Q: What does DFT (PBEsol) give for Ni2AuZn (space group I4/mmm) (-0.75% biaxial strain in the (001) plane)?
A: The calculated band gap is 0.0 eV.

Q: What does r2SCAN meta-GGA give for Ba2PbZr2O7 (space group I4/mmm) (at a pressure of 10 GPa)?
A: The volume is 15 Å³/atom.

Task: estimate the rev-vdW-DF2 result for Bi2Sb2S3Te3 (space group P2/m).
Answer: formation energy -0.3 eV/atom

Task: estimate the DFT-LDA result for KSbSeTe (space group R3m) (remark: doubtful: it includes the strain energy of another functional's geometry).
Answer: formation energy -0.6 eV/atom

Q: What does DFT (PBEsol) give for Ni3O4 (space group Cmmm)?
A: The calculated band gap is 0.0 eV.

Q: What does DFT (PBEsol) give for Mg2Ga2O5 (space group P63/mmc)?
A: The elastic constant C33 is 260.4 GPa, the elastic constant C44 is 45.80 GPa, the median energy of the optical transitions is 8.806 eV, the Poisson's ratio (Hill average) is 0.370, the longitudinal speed of sound in a polycrystal is 7.002 km/s and the transverse speed of sound in a polycrystal is 3.176 km/s.

Q: What does DFT (PBEsol) give for Cu4Ba2SrCaBi4 (space group C2/m) (remark: without LO-TO splitting)?
A: The highest zone-center phonon frequency is 166 cm-1.

Task: estimate the rev-vdW-DF2 result for ZrWSe2Te2 (space group P-3m1).
Answer: formation energy -0.5 eV/atom